Calculations on TlCuRhCl6 (C2) with r²SCAN+rVV10 yield a formation energy of -0.91 eV atom⁻¹.
Calculations on TcOCl2 (C2/m) with r²SCAN+rVV10 yield a formation energy of -1.23 eV atom⁻¹.
With r2SCAN, we obtain for PaUAs4 (P4mm) a formation energy of -0.98 eV atom⁻¹.
With r²SCAN+rVV10, we obtain for Cs2MnSnSe4 (Fddd) a formation energy of -1.07 eV atom⁻¹.
Calculations on In3PaF8 (Pm-3m) with r2SCAN yield a formation energy of -2.92 eV atom⁻¹.
Calculations on VMnGa2 (P4/mmm) with r2SCAN yield a formation energy of -0.25 eV atom⁻¹.
Calculations on CrWF6 (R-3) with r²SCAN+U yield a formation energy of -2.78 eV atom⁻¹.
With r²SCAN+U, we obtain for RbCdVF6 (Imma) a formation energy of -2.96 eV atom⁻¹.
Calculations on CaCrF6 (R-3) with r²SCAN+U yield a formation energy of -3.27 eV atom⁻¹.
With r²SCAN+rVV10, we obtain for C4H5NO3 (P212121) a formation energy of -0.45 eV atom⁻¹.
With r²SCAN+rVV10, we obtain for N3S4O2F (P21/c) a formation energy of -0.28 eV atom⁻¹.
With r2SCAN, we obtain for ordered Mg0.5Zn2.5Au (Immm) a formation energy of -0.16 eV atom⁻¹.